Calculated properties

gaseous FeOCl2, name: dichlorooxoiron
functional: G0W0@ωB97X-D3(BJ)//ωB97X-D3(BJ)
remark: not checked against measurements
ionisation energy of occupied level 13, counted from the highest, degenerate levels grouped: 13.8 eV
ionisation energy of occupied level 14, counted from the highest, degenerate levels grouped: 14.0 eV
ionisation energy of occupied level 15, counted from the highest, degenerate levels grouped: 14.4 eV
ionisation energy of occupied level 16, counted from the highest, degenerate levels grouped: 14.8 eV
ionisation energy of occupied level 17, counted from the highest, degenerate levels grouped: 16.1 eV
ionisation energy of occupied level 18, counted from the highest, degenerate levels grouped: 16.1 eV

gaseous NiH(dmap), name: (1-dimethylamino-2-propoxo)hydridonickel
functional: G0W0@ωB97X-D3(BJ)//ωB97X-D3(BJ)
remark: not checked against measurements
ionisation energy of occupied level 13, counted from the highest, degenerate levels grouped: 12.3 eV
ionisation energy of occupied level 14, counted from the highest, degenerate levels grouped: 12.4 eV
ionisation energy of occupied level 15, counted from the highest, degenerate levels grouped: 12.6 eV
ionisation energy of occupied level 16, counted from the highest, degenerate levels grouped: 12.6 eV
ionisation energy of occupied level 17, counted from the highest, degenerate levels grouped: 12.9 eV
ionisation energy of occupied level 18, counted from the highest, degenerate levels grouped: 13.2 eV

gaseous IrCp(PF3), name: (cyclopentadienyl)(trifluorophosphine)iridium
functional: G0W0@ωB97X-D3(BJ)//ωB97X-D3(BJ)
remark: not checked against measurements; a ground state's spin is unsure
ionisation energy of occupied level 13, counted from the highest, degenerate levels grouped: 13.2 eV
ionisation energy of occupied level 14, counted from the highest, degenerate levels grouped: 13.7 eV
ionisation energy of occupied level 15, counted from the highest, degenerate levels grouped: 14.5 eV
ionisation energy of occupied level 16, counted from the highest, degenerate levels grouped: 14.7 eV
ionisation energy of occupied level 17, counted from the highest, degenerate levels grouped: 14.8 eV
ionisation energy of occupied level 18, counted from the highest, degenerate levels grouped: 15.3 eV

gaseous TiCp2Cl2, name: dichlorobis(cyclopentadienyl)titanium
functional: G0W0@ωB97X-D3(BJ)//ωB97X-D3(BJ)
remark: not checked against measurements
ionisation energy of occupied level 13, counted from the highest, degenerate levels grouped: 14.4 eV
ionisation energy of occupied level 14, counted from the highest, degenerate levels grouped: 14.4 eV
ionisation energy of occupied level 15, counted from the highest, degenerate levels grouped: 18.0 eV
ionisation energy of occupied level 16, counted from the highest, degenerate levels grouped: 18.5 eV
ionisation energy of occupied level 17, counted from the highest, degenerate levels grouped: 23.0 eV
ionisation energy of occupied level 18, counted from the highest, degenerate levels grouped: 23.2 eV

gaseous LaCl2(NHtBu), name: (tert-butylamido)dichlorolanthanum
functional: G0W0@ωB97X-D3(BJ)//ωB97X-D3(BJ)
remark: not checked against measurements
ionisation energy of occupied level 13, counted from the highest, degenerate levels grouped: 16.2 eV
ionisation energy of occupied level 14, counted from the highest, degenerate levels grouped: 18.5 eV
ionisation energy of occupied level 15, counted from the highest, degenerate levels grouped: 22.7 eV
ionisation energy of occupied level 16, counted from the highest, degenerate levels grouped: 22.7 eV
ionisation energy of occupied level 17, counted from the highest, degenerate levels grouped: 23.3 eV
ionisation energy of occupied level 18, counted from the highest, degenerate levels grouped: 23.4 eV

gaseous Zr(CF3)(OMe)3, name: trimethoxo(trifluoromethyl)zirconium
functional: G0W0@ωB97X-D3(BJ)//ωB97X-D3(BJ)
remark: not checked against measurements
ionisation energy of occupied level 13, counted from the highest, degenerate levels grouped: 18.6 eV
ionisation energy of occupied level 14, counted from the highest, degenerate levels grouped: 21.9 eV
ionisation energy of occupied level 15, counted from the highest, degenerate levels grouped: 22.2 eV
ionisation energy of occupied level 16, counted from the highest, degenerate levels grouped: 30.3 eV
ionisation energy of occupied level 17, counted from the highest, degenerate levels grouped: 36.6 eV
ionisation energy of occupied level 18, counted from the highest, degenerate levels grouped: 37.6 eV

gaseous NiCl2(NCMe), name: (acetonitrile)dichloronickel
functional: G0W0@ωB97X-D3(BJ)//ωB97X-D3(BJ)
remark: not checked against measurements
ionisation energy of occupied level 13, counted from the highest, degenerate levels grouped: 11.7 eV
ionisation energy of occupied level 14, counted from the highest, degenerate levels grouped: 13.1 eV
ionisation energy of occupied level 15, counted from the highest, degenerate levels grouped: 13.2 eV
ionisation energy of occupied level 16, counted from the highest, degenerate levels grouped: 13.3 eV
ionisation energy of occupied level 17, counted from the highest, degenerate levels grouped: 13.9 eV
ionisation energy of occupied level 18, counted from the highest, degenerate levels grouped: 14.2 eV

gaseous Si(tBu)Cl2, name: (tert-butyl)dichlorosilicon
functional: G0W0@ωB97X-D3(BJ)//ωB97X-D3(BJ)
remark: not checked against measurements
ionisation energy of occupied level 13, counted from the highest, degenerate levels grouped: 15.5 eV
ionisation energy of occupied level 14, counted from the highest, degenerate levels grouped: 15.6 eV
ionisation energy of occupied level 15, counted from the highest, degenerate levels grouped: 16.9 eV
ionisation energy of occupied level 16, counted from the highest, degenerate levels grouped: 19.0 eV
ionisation energy of occupied level 17, counted from the highest, degenerate levels grouped: 22.6 eV
ionisation energy of occupied level 18, counted from the highest, degenerate levels grouped: 25.0 eV

gaseous SiMe3(hfac), name: (hexafluoroacetylacetonato)trimethylsilane
functional: G0W0@ωB97X-D3(BJ)//ωB97X-D3(BJ)
ionisation energy of occupied level 13, counted from the highest, degenerate levels grouped: 15.5 eV
ionisation energy of occupied level 14, counted from the highest, degenerate levels grouped: 15.8 eV
ionisation energy of occupied level 15, counted from the highest, degenerate levels grouped: 16.1 eV
ionisation energy of occupied level 16, counted from the highest, degenerate levels grouped: 16.4 eV
ionisation energy of occupied level 17, counted from the highest, degenerate levels grouped: 17.1 eV
ionisation energy of occupied level 18, counted from the highest, degenerate levels grouped: 17.2 eV

gaseous SiF(NH2)2, name: diamidofluorosilicon
functional: G0W0@ωB97X-D3(BJ)//ωB97X-D3(BJ)
remark: not checked against measurements
ionisation energy of occupied level 13, counted from the highest, degenerate levels grouped: 27.4 eV
ionisation energy of occupied level 14, counted from the highest, degenerate levels grouped: 36.4 eV

gaseous HfCl4(PMe3), name: tetrachloro(trimethylphosphine)hafnium
functional: G0W0@ωB97X-D3(BJ)//ωB97X-D3(BJ)
remark: not checked against measurements
ionisation energy of occupied level 13, counted from the highest, degenerate levels grouped: 18.7 eV
ionisation energy of occupied level 14, counted from the highest, degenerate levels grouped: 23.3 eV
ionisation energy of occupied level 15, counted from the highest, degenerate levels grouped: 24.1 eV
ionisation energy of occupied level 16, counted from the highest, degenerate levels grouped: 24.7 eV
ionisation energy of occupied level 17, counted from the highest, degenerate levels grouped: 24.9 eV

gaseous MoCl5(thf), name: pentachloro(tetrahydrofuran)molybdenum
functional: G0W0@ωB97X-D3(BJ)//ωB97X-D3(BJ)
remark: not checked against measurements
ionisation energy of occupied level 13, counted from the highest, degenerate levels grouped: 13.2 eV
ionisation energy of occupied level 14, counted from the highest, degenerate levels grouped: 13.3 eV
ionisation energy of occupied level 15, counted from the highest, degenerate levels grouped: 13.4 eV
ionisation energy of occupied level 16, counted from the highest, degenerate levels grouped: 13.5 eV
ionisation energy of occupied level 17, counted from the highest, degenerate levels grouped: 13.6 eV
ionisation energy of occupied level 18, counted from the highest, degenerate levels grouped: 13.6 eV

gaseous AsH(NEtMe)2, name: bis(ethylmethylamino)arsine
functional: G0W0@ωB97X-D3(BJ)//ωB97X-D3(BJ)
ionisation energy of occupied level 13, counted from the highest, degenerate levels grouped: 18.3 eV
ionisation energy of occupied level 14, counted from the highest, degenerate levels grouped: 19.4 eV

gaseous MoClBr, name: bromochloromolybdenum
functional: G0W0@ωB97X-D3(BJ)//ωB97X-D3(BJ)
remark: not checked against measurements
ionisation energy of occupied level 13, counted from the highest, degenerate levels grouped: 23.6 eV
ionisation energy of occupied level 14, counted from the highest, degenerate levels grouped: 24.4 eV

gaseous AsCl2(OtBu), name: (tert-butoxy)dichloroarsine
functional: G0W0@ωB97X-D3(BJ)//ωB97X-D3(BJ)
ionisation energy of occupied level 13, counted from the highest, degenerate levels grouped: 15.8 eV
ionisation energy of occupied level 14, counted from the highest, degenerate levels grouped: 16.4 eV
ionisation energy of occupied level 15, counted from the highest, degenerate levels grouped: 18.0 eV

gaseous MoOBr3, name: tribromooxomolybdenum
functional: G0W0@ωB97X-D3(BJ)//ωB97X-D3(BJ)
remark: not checked against measurements
ionisation energy of occupied level 13, counted from the highest, degenerate levels grouped: 14.7 eV
ionisation energy of occupied level 14, counted from the highest, degenerate levels grouped: 14.8 eV
ionisation energy of occupied level 15, counted from the highest, degenerate levels grouped: 24.4 eV
ionisation energy of occupied level 16, counted from the highest, degenerate levels grouped: 29.1 eV

gaseous Mn(CF3)(CO)4, name: tetracarbonyl(trifluoromethyl)manganese
functional: G0W0@ωB97X-D3(BJ)//ωB97X-D3(BJ)
remark: not checked against measurements
ionisation energy of occupied level 13, counted from the highest, degenerate levels grouped: 18.4 eV
ionisation energy of occupied level 14, counted from the highest, degenerate levels grouped: 19.2 eV
ionisation energy of occupied level 15, counted from the highest, degenerate levels grouped: 19.4 eV
ionisation energy of occupied level 16, counted from the highest, degenerate levels grouped: 19.7 eV
ionisation energy of occupied level 17, counted from the highest, degenerate levels grouped: 20.3 eV
ionisation energy of occupied level 18, counted from the highest, degenerate levels grouped: 22.5 eV

gaseous Sc(NH2)(NEtMe)2, name: amidobis(ethylmethylamido)scandium
functional: G0W0@ωB97X-D3(BJ)//ωB97X-D3(BJ)
remark: not checked against measurements
ionisation energy of occupied level 13, counted from the highest, degenerate levels grouped: 14.3 eV
ionisation energy of occupied level 14, counted from the highest, degenerate levels grouped: 14.7 eV
ionisation energy of occupied level 15, counted from the highest, degenerate levels grouped: 15.1 eV
ionisation energy of occupied level 16, counted from the highest, degenerate levels grouped: 15.4 eV
ionisation energy of occupied level 17, counted from the highest, degenerate levels grouped: 15.8 eV
ionisation energy of occupied level 18, counted from the highest, degenerate levels grouped: 19.0 eV

gaseous Hhfac, name: hexafluoroacetylacetone (enol)
functional: G0W0@ωB97X-D3(BJ)//ωB97X-D3(BJ)
ionisation energy of occupied level 13, counted from the highest, degenerate levels grouped: 19.0 eV
ionisation energy of occupied level 14, counted from the highest, degenerate levels grouped: 20.0 eV

gaseous AsMe2(OiPr), name: isopropoxydimethylarsine
functional: G0W0@ωB97X-D3(BJ)//ωB97X-D3(BJ)
ionisation energy of occupied level 13, counted from the highest, degenerate levels grouped: 19.3 eV

gaseous Si(SiH3)Cl2, name: dichloro(silyl)silicon
functional: G0W0@ωB97X-D3(BJ)//ωB97X-D3(BJ)
remark: not checked against measurements
ionisation energy of occupied level 13, counted from the highest, degenerate levels grouped: 18.8 eV
ionisation energy of occupied level 14, counted from the highest, degenerate levels grouped: 25.2 eV
ionisation energy of occupied level 15, counted from the highest, degenerate levels grouped: 25.9 eV

gaseous W(CO)(NH3), name: ammine(carbonyl)tungsten
functional: G0W0@ωB97X-D3(BJ)//ωB97X-D3(BJ)
remark: not checked against measurements
ionisation energy of occupied level 13, counted from the highest, degenerate levels grouped: 18.7 eV
ionisation energy of occupied level 14, counted from the highest, degenerate levels grouped: 29.8 eV
ionisation energy of occupied level 15, counted from the highest, degenerate levels grouped: 33.9 eV

gaseous SeOF3, name: trifluorooxoselenium
functional: G0W0@ωB97X-D3(BJ)//ωB97X-D3(BJ)
remark: not checked against measurements
ionisation energy of occupied level 13, counted from the highest, degenerate levels grouped: 23.6 eV
ionisation energy of occupied level 14, counted from the highest, degenerate levels grouped: 24.3 eV
ionisation energy of occupied level 15, counted from the highest, degenerate levels grouped: 32.7 eV
ionisation energy of occupied level 16, counted from the highest, degenerate levels grouped: 37.1 eV
ionisation energy of occupied level 17, counted from the highest, degenerate levels grouped: 37.9 eV
ionisation energy of occupied level 18, counted from the highest, degenerate levels grouped: 39.4 eV

gaseous Mo(iPr)F5, name: pentafluoro(isopropyl)molybdenum
functional: G0W0@ωB97X-D3(BJ)//ωB97X-D3(BJ)
remark: not checked against measurements
ionisation energy of occupied level 13, counted from the highest, degenerate levels grouped: 16.6 eV
ionisation energy of occupied level 14, counted from the highest, degenerate levels grouped: 17.1 eV
ionisation energy of occupied level 15, counted from the highest, degenerate levels grouped: 17.5 eV
ionisation energy of occupied level 16, counted from the highest, degenerate levels grouped: 17.9 eV
ionisation energy of occupied level 17, counted from the highest, degenerate levels grouped: 20.2 eV
ionisation energy of occupied level 18, counted from the highest, degenerate levels grouped: 23.3 eV

gaseous IrMeCl3, name: trichloro(methyl)iridium
functional: G0W0@ωB97X-D3(BJ)//ωB97X-D3(BJ)
remark: not checked against measurements
ionisation energy of occupied level 13, counted from the highest, degenerate levels grouped: 14.5 eV
ionisation energy of occupied level 14, counted from the highest, degenerate levels grouped: 14.5 eV
ionisation energy of occupied level 15, counted from the highest, degenerate levels grouped: 14.9 eV
ionisation energy of occupied level 16, counted from the highest, degenerate levels grouped: 15.6 eV
ionisation energy of occupied level 17, counted from the highest, degenerate levels grouped: 23.3 eV
ionisation energy of occupied level 18, counted from the highest, degenerate levels grouped: 24.8 eV

gaseous CoCp(vtms), name: (cyclopentadienyl)(vinyltrimethylsilane)cobalt
functional: G0W0@ωB97X-D3(BJ)//ωB97X-D3(BJ)
remark: not checked against measurements
ionisation energy of occupied level 13, counted from the highest, degenerate levels grouped: 10.4 eV
ionisation energy of occupied level 14, counted from the highest, degenerate levels grouped: 10.5 eV
ionisation energy of occupied level 15, counted from the highest, degenerate levels grouped: 10.5 eV
ionisation energy of occupied level 16, counted from the highest, degenerate levels grouped: 10.7 eV
ionisation energy of occupied level 17, counted from the highest, degenerate levels grouped: 10.8 eV
ionisation energy of occupied level 18, counted from the highest, degenerate levels grouped: 10.9 eV